1. HfCrSi2C4 (space group P3m1): r²SCAN+SOC maximum spin magnetic moment on a single atom 2.193 μ_B, maximum magnitude of the site-projected orbital moment 0.008 μ_B